{"compound": "clean (111)A surface of GaAs with 2×2 reconstruction", "system": "reaction AsH3(g) → AsH2* + H* (dissociative adsorption; AsH2 goes to the Ga atom and H to the As atom) at two bonded surface atoms (bare Ga and bare As), lateral cell area of 1.66 nm²", "method": "r2SCAN+rVV10", "zero-point correction to Ea from the adsorbed state [eV]": -0.09, "ZPE correction to the apparent activation barrier, measured from the separated reactants [eV]": -0.04, "ZPE shift of the initial-state adsorption energy (before reaction) [eV]": 0.05, "zero-point vibrational contribution to the energy of reaction, with the separated reactants as the zero of energy and the product as the final state [eV]": 0.03}
{"compound": "H₃PO₄-mediated W–O bond scission in the WO₃ model cluster WO₂(OH)-OWO₂OH in water", "system": "1 further explicit water, [etchant] = 1 M, path with the metal binding the incoming group first", "method": "B3LYP-D4/C-PCM", "remark": "this method missed its lab check; the metal has fewer neighbors than in many solids, so may react far more easily than its film; the metal may hold too few waters; ωB97M-V's barriers on metals are below measured ones; forms with a further bridge, which can be much lower, were left out", "Gibbs free energy at 25 °C of the upper point relative to the lower point (points taken from the ωB97M-V barrier) [kJ/mol]": 52.8}